{"compound": "amorphous 2:1:1 indium-gallium-zinc oxide", "system": "O atom (of those within 4 Å) whose 1s level changes most at an O vacancy (charge 0)", "method": "DFT-r2SCAN", "remark": "such values missed their lab check; a learned potential made the glass; some sites may ionize in a larger cell; some sites include a lasting rearrangement of the glass", "¹⁷O quadrupole coupling constant magnitude C_Q averaged over the 3 sites where the ¹⁷O bonds to 3 In [MHz]": 4.12, "average absolute ¹⁷O quadrupole coupling constant C_Q for the 3 sites where O is bonded to 3 In and 1 Zn [MHz]": 2.43, "¹⁷O quadrupole coupling constant magnitude C_Q averaged over the 3 sites where the ¹⁷O bonds to 4 In [MHz]": 2.34, "average absolute quadrupolar coupling constant C_Q of O-17, 3 sites bonded to 1 In, 1 Ga and 2 Zn [MHz]": 2.22}
{"compound": "non-crystalline In-Zn oxide of metal composition In:Zn = 5:1", "system": "O atom (of those within 4 Å) whose 1s level changes most at an O vacancy (charge +2)", "method": "DFT-r2SCAN", "remark": "such values missed their lab check; a learned potential made the glass; some sites aren't minima in HSE06; some sites include a lasting rearrangement of the glass", "¹⁷O NMR quadrupolar coupling magnitude abs(C_Q), averaged over 34 sites [MHz]": 3.20, "lowest absolute value of C_Q(¹⁷O) across 34 sites [MHz]": 1.29, "max abs(C_Q) of ¹⁷O over 34 sites [MHz]": 6.65, "1σ scatter of absolute ¹⁷O C_Q values over 34 sites [MHz]": 1.34, "average absolute ¹⁷O quadrupole coupling constant C_Q for the 4 sites where O is bonded to 2 In and 1 Zn [MHz]": 3.54, "¹⁷O quadrupole coupling constant magnitude C_Q averaged over the 7 sites where the ¹⁷O bonds to 3 In [MHz]": 4.88}
{"compound": "amorphous 10:1:1 indium-gallium-zinc oxide", "system": "O atom (of those within 4 Å) whose 1s level changes most at interstitial H (charge -1)", "method": "DFT-r2SCAN", "remark": "such values missed their lab check; a learned potential made the glass; some sites aren't minima in HSE06; some sites include a lasting rearrangement of the glass; most sites probably have a lower form", "¹⁷O NMR quadrupolar coupling magnitude abs(C_Q), averaged over 28 sites [MHz]": 3.40, "lowest absolute value of C_Q(¹⁷O) across 28 sites [MHz]": 0.89, "max abs(C_Q) of ¹⁷O over 28 sites [MHz]": 5.59, "1σ scatter of absolute ¹⁷O C_Q values over 28 sites [MHz]": 1.40, "¹⁷O quadrupole coupling constant magnitude C_Q averaged over the 10 sites where the ¹⁷O bonds to 3 In [MHz]": 4.29, "average absolute ¹⁷O quadrupole coupling constant C_Q for the 6 sites where O is bonded to 3 In and 1 Ga [MHz]": 2.76}